First-principles data

Calculations on Li_Cd at the (111) CTB in cadmium telluride (#216) (rotation twin, q = -1) with r2SCAN yield a Bader charge of Li (on the site nearest the fault plane) of 0.88 e, a distance from Li to its nearest atom (on the site nearest the fault plane) of 2.754 Å, a Bader charge of Li (far from the fault) of 0.88 e and a distance from Li to its nearest atom (far from the fault) of 2.75 Å.
Calculations on Ti(OiPr)4 adsorbed on a free monolayer of h-BN (coverage 0.74 per nm², intact) with HSE06-D3//r2SCAN+rVV10 (remark: not checked against measurements) yield an adsorption energy (negative if bound) of -0.97 eV.
Calculations on a neutral Kr atom interacting with a neutral Ba atom in vacuum (collision: head-on, energy: CM frame, electronic state: lowest found) with scalar-relativistic MP2 (remark: not checked against measurements) yield a distance of closest approach (at 1000 eV) of 0.699 Å and a distance of closest approach (at 3000 eV) of 0.4909 Å.
Calculations on CO on Cl/Rh(111) at an Cl precoverage of 3.0 atoms/nm² (in-plane cell area 1.01 nm²) with rev-vdW-DF2 (remark: this method missed its lab check on clean surfaces) yield an adsorption energy (negative if bound) of -2.09 eV and a change in adsorption energy from the clean surface (positive if weaker) of 0.01 eV.
Calculations on a single silicon atom on the (110) face of tantalum with transition-state theory on r2SCAN+rVV10 (remark: this method missed its lab check on barriers) yield a rate per path of hopping in the easiest direction (25 °C) of 0.25 s⁻¹, a rate per path of hopping in the easiest direction (100 °C) of 130 s⁻¹, a rate per path of hopping in the easiest direction (250 °C) of 150000 s⁻¹ and a rate per path of hopping in the easiest direction (400 °C) of 7.6e+06 s⁻¹.
With RPBE//rev-vdW-DF2, we obtain for Ru(C2H5)* on Ru(10-11) (remark: the same calculation in rev-vdW-DF2 missed its lab check) a formation energy (against Ru(s), CH4(g) and H2(g)) of 1.67 eV.
With r2SCAN+rVV10, we obtain for a free-standing (011) film of 3 cation layers cut from polar orthorhombic (Pca21) HfO2 (polar axis c, bare, faces named by its polarization as cut) (remark: not checked against measurements; the film left that phase as it relaxed, and what it became depends on the search) a mean bond length of O bound to 2 cations (at the polarization's negative face) of 1.97 Å, a mean Bader charge of O bound to 2 cations (at the polarization's negative face) of -1.22 e, a mean bond length of O bound to 3 cations (at the polarization's negative face) of 2.11 Å and a mean Bader charge of O bound to 3 cations (at the polarization's negative face) of -1.34 e.
With RPBE//rev-vdW-DF2, we obtain for CH3CHCHC* on Ni(111) (remark: the same calculation in rev-vdW-DF2 missed its lab check) a formation energy (against CH4(g) and H2(g)) of 5.05 eV.
With B2GP-PLYP-D3(BJ)//ωB97X-D3(BJ), we obtain for the gas-phase dissociative electron attachment e⁻ + WF5(OSiMe3) → WF5⁻ + OSiMe3 (remark: not checked against measurements) a thermochemical threshold energy at 0 K of 2.67 eV.
Calculations on the gas-phase dissociative ionization e⁻ + AsCl2(NEtMe) → AsCl2⁺ + NEtMe + 2 e⁻ with ωB97M-V//ωB97X-D3(BJ) (remark: not checked against measurements) yield a thermochemical threshold energy at 0 K of 11.13 eV.
With RPBE//r2SCAN+rVV10, we obtain for the reaction Mg(OiPr)* + Cl* → Mg vacancy + MgCl(OiPr)(g) at a top Mg atom (originally bonded to 5 Cl) on MgCl2(10-14) (1.56 nm² cell) (remark: not checked against measurements) a desorption energy of the etch product of 1.88 eV.
With rev-vdW-DF2 on r2SCAN+rVV10 geometries, we obtain for one Na atom on free-standing pristine monolayer 1H-WS2 (remark: not checked against measurements) a barrier to pass through the sheet from where it lands of 8.79 eV.